Simulation summary

compound, case, method, remark, ΔE_rxn for the ligand-uptake step [eV]
GaF₃(011̄2) carrying one additional GaF₃ formula unit, "reaction Ga* + F* + Si(CH3)3(OCH3)(g) → Ga(OCH3)* + SiF(CH3)3(g) at the added Ga atom (originally bonded to 6 F), in-plane supercell area: 2.01 nm2", RPBE//r2SCAN+rVV10, not checked against measurements; a state may be metastable, -0.67
"HfO₂(1̄11) (monoclinic, fluorinated surface, 18.3 F/nm²)", "reaction Hf* + F* + Hacnac(g) → Hf(acnac)* + HF(g) (acnac = 4-iminopent-2-en-2-olate) at a top Hf atom (originally bonded to 6 F; already out on the surface, 6.3 Å from its lattice site), for a reconstructed variant of the surface, lateral cell area 1.31 nm²", rev-vdW-DF2//r2SCAN+rVV10, "not checked against measurements; the surface has many rebuilt forms, and lower ones may exist; the surface is metastable, as it has a lower form", -0.50
six-coordinated surface site of ScF₃(100), "reaction Sc* + PMe3(g) → Sc(PMe3)* at a top Sc atom (originally bonded to 6 F), in-plane supercell area: 1.62 nm2", HSE06-D3(BJ)//r2SCAN+rVV10, not checked against measurements; a state may be metastable, -1.32
Cl-terminated (1̄11) surface of monoclinic HfO₂ with 9.2 Cl atoms per nm², "reaction Hf* + Cl* + H2O(g) → Hf(OH)* + HCl(g) at a top Hf atom (originally bonded to 4 O and 3 Cl), in-plane supercell area: 1.31 nm2", ωB97M-V//r2SCAN+rVV10, not checked against measurements; a state may be metastable; includes the strain of a crowded layer; may include a rearrangement of the surface, -1.12
six-coordinate site of α-AlF₃(011̄2), "reaction Al* + F* + Hdmae(g) → Al(dmae)* + HF(g) (dmae = 2-dimethylaminoethoxide) at a top Al atom (originally bonded to 6 F), in-plane supercell area: 1.92 nm2", r2SCAN+rVV10, not checked against measurements, -0.94
GaN(0001) with 0.75 ML Cl (relative to top-layer Ga), "reaction Ga* + Cl* + HNMe2(g) → Ga(NMe2)* + HCl(g) at a top Ga atom (originally bonded to 3 N and 2 Cl), in-plane supercell area: 1.05 nm2", ωB97M-V//r2SCAN+rVV10, not checked against measurements; the polar slab has an unscreened field, 1.20
NiCl₂(101̄4) carrying one additional NiCl₂ formula unit, "reaction Ni(NMe3)* + NMe3(g) → Ni(NMe3)2* at the added Ni atom (originally bonded to 4 Cl), in-plane supercell area: 1.44 nm2", RPBE//r2SCAN+rVV10, not checked against measurements, 0.04
"Y₂O₃ (bixbyite), (111) surface, no adsorbates", "reaction Y(SCH3)2* + CH3SH(g) → Y(SCH3)3* + H* (on O) at a top Y atom (originally bonded to 5 O), in-plane supercell area: 1.94 nm2", ωB97M-V//r2SCAN+rVV10, not checked against measurements; a state may be metastable, -1.62